Computed values

monoclinic HfPtS4 (P2/m, monoclinic) ((100) plane strained biaxially by -3.6%) was studied in optB88-vdW, where its E_strained − E_unstrained equals 26.50 meV per atom and its ⟨σ∥⟩ (tension positive) equals -5.848 GPa.